Computed values

gas-phase ligand exchange Ni(CH2CHCH2)Cp + AlCl3 → Ni(CH2CHCH2)Cl + AlCpCl2 by PW6B95-D3(BJ)//ωB97X-D3(BJ) (remark: not checked against measurements) → enthalpy change of the reaction at 298 K 88.5 kJ mol⁻¹
the gas-phase reaction MoOCl4 + B(OH)(OSiH3)2 → Mo(OB(OSiH3)2)(OH)Cl4, second reactant: a molecular model of boron's hydroxyl; surface modeled: silica by PW6B95-D3(BJ)//ωB97X-D3(BJ) (ωB97X-V for some structures) (remark: not checked against measurements) → enthalpic barrier at 298 K from infinitely separated reactants along the singlet reaction path 112.3 kJ mol⁻¹
Al atom adsorbed on Al-terminated D022-Al3Hf(112), lowest-energy surface reconstruction found within the (1×1) cell by PBEsol + transition-state theory with r2SCAN vibrations (remark: the same calculation in r2SCAN missed its lab check on pure metals' adatoms) → log10 of the defect diffusion coefficient along [11-1] in cm²/s at 300 °C -8.4, log10 of the surface diffusion coefficient for mass transport times layer thickness, δD_s in cm³/s, at 100 °C along [11-1] for the stoichiometric crystal -27.2, log10 of the surface diffusion coefficient for mass transport times layer thickness, δD_s in cm³/s, at 300 °C along [11-1] for the stoichiometric crystal -20.8, log10 of the surface diffusion coefficient for mass transport times layer thickness, δD_s in cm³/s, at 400 °C along [11-1] for the stoichiometric crystal -19.0
GaAs, Bi dopant on a Ga site (Bi_Ga) by HSE06 (remark: unreliable, as a larger cell changes the relaxation energy greatly) → mean phonon energy of the q → q + 1 hole-capture transition with q = 0 19 meV
bare ruthenium(0001), reaction [C4H10O3P]H* + HfCl4 → [C4H10O3P]HfCl3* + HCl at a full inhibitor layer of butylphosphonic acid (bound by BuPO3H2 → PC4H10O3* + ½ H2; 5.7 per nm²), less one molecule per cell,, A = 1.57 nm² per cell by rev-vdW-DF2//r2SCAN+rVV10 (remark: not checked against measurements; the reference layer relaxed to a lower form; the top may be a constrained point on the way into the layer) → ETS relative to the separated reactants 1.64 eV
tetragonal (P42/nmc) Hf0.5Zr0.5O2 with Si on 6.25% of the cation sites, clamped to the polar phase's (111) plane at +2% biaxial strain, in its own lowest orientation, one quasi-random Hf15Zr15Si2O64 cell by r2SCAN (remark: the same calculation in r2SCAN+rVV10 missed its lab check; the tetragonal cell is distorted, and is tetragonal only on average) → one third of the trace of the static dielectric tensor at fixed strain 28.8, clamped out-of-plane static dielectric constant, with the fourfold axis tilted about 55° from the normal 26.0, smallest principal static relative permittivity, strain-clamped 21.6, intermediate principal clamped static permittivity ε^S 28.9, largest principal static εr at constant strain 36.0
monoclinic HfO2 in P21/c, No. 14, Ti dopant on a Hf site (Ti_Hf), total magnetization (μB): 1 for q = -1, 2 for q = -2 by r2SCAN (remark: the host also self-traps holes; such values missed their lab check) → FWHM at 0 K of the luminescence from hole capture by a centre of charge -2 0.51 eV
a 5-layer stack of BN in Ab Bc Cb Bc Ab stacking, sites lettered from the bottom, anions in capitals by r2SCAN+rVV10 (remark: not checked against measurements) → difference in mean electrostatic potential at the atomic sites (layer 2 minus layer 1, counted from the bottom) 142.5 mV, upward e⁻ transfer (layer 1 → layer 2) -3.29 ×10¹² cm⁻², difference in mean electrostatic potential at the atomic sites (layer 3 minus layer 2, counted from the bottom) 5.6 mV, upward e⁻ transfer (layer 2 → layer 3) -0.01 ×10¹² cm⁻², difference in mean electrostatic potential at the atomic sites (layer 4 minus layer 3, counted from the bottom) -5.6 mV, upward e⁻ transfer (layer 3 → layer 4) 0.01 ×10¹² cm⁻²
quartz (SiO2) in P3221, No. 154, O interstitial (O_i), charge state 0 by r2SCAN (remark: such values missed their lab check) → initial-state O 1s core-level binding-energy shift relative to the perfect crystal (single atom 3.0 Å from the defect center, highest value among 3 inequivalent sites at that distance) 0.20 eV, initial-state chemical shift of the oxygen 1s binding energy for one atom 3.1 Å from the centre of the defect, referenced to the perfect lattice -0.07 eV, initial-state chemical shift of the oxygen 1s binding energy for one atom 3.3 Å from the centre of the defect, referenced to the perfect lattice -0.03 eV, initial-state chemical shift of the oxygen 1s binding energy for one atom 3.4 Å from the centre of the defect, referenced to the perfect lattice -0.04 eV, initial-state chemical shift of the oxygen 1s binding energy for one atom 3.5 Å from the centre of the defect, referenced to the perfect lattice 0.08 eV, initial-state O 1s ΔBE referenced to the defect-free host (1 atom, distance to defect center 3.8 Å, algebraic minimum over 2 nonequivalent sites at that distance) -0.11 eV
Si, Fe-H pair (Fe_i–H_i), charge +2, spin 3/2, about Cs symmetry, nucleus: Si with 4 Si at 2.36 to 2.41 Å and 1 Fe at 2.77 Å, 2.77 Å from the atom with the most spin, mean of 2 alike by r2SCAN on HSE06 geometries (remark: the isotropic part lacks core polarization) → isotropic ²⁹Si hyperfine parameter A_iso -5.01 MHz, A_dip(²⁹Si) (A∥ = A_iso + 2A_dip) -0.45 MHz
gas-phase dissociative ionization e⁻ + InMe2F → InMeF + CH3⁺ + 2 e⁻ by r2SCAN-D4//ωB97X-D3(BJ) (remark: not checked against measurements) → 0 K thermochemical threshold energy 12.52 eV
InGaZnO4 in a low-density amorphous state at 5.53 g/cm³, O atom (bonded to 1 In, 1 Ga and 2 Zn; 3.82 Å from the defect) at interstitial H (charge -1; as H on metal; nearest metals Zn at 1.7 Å, Zn at 1.9 Å, Zn at 2.1 Å, Ga at 2.7 Å and Zn at 2.7 Å) by LAK on r2SCAN geometries (remark: such values missed their lab check; a learned potential made the glass; usually not the lowest form at this charge) → NQCC C_Q for ¹⁷O -2.07 MHz